Simulation summary

Compound	Symmetry	Case	Theory	Remark	Hole conductivity effective mass (directional harmonic mean) [mₑ]
ceria (CeO2)	Fm-3m	+0.75% biaxial strain in the (001) plane	LDA	doubtful	1.394